Q: What does LDA give for Rh2Ni (space group No. 71) (remark: doubtful: it includes the strain energy of another functional's geometry)?
A: The heat of formation is 0.05 eV/atom.

Q: What does HSE06 give for Ti3Cu4Ga2 (space group P-62m)?
A: The heat of formation is -0.21 eV/atom.

Task: estimate the PBEsol result for Mg7S2Se3Te2 (space group R3m).
Answer: heat of formation -1.13 eV/atom

Q: What does r²SCAN+rVV10 give for Ba8Si3GeO16 (space group No. 6)?
A: The heat of formation is -3.19 eV/atom.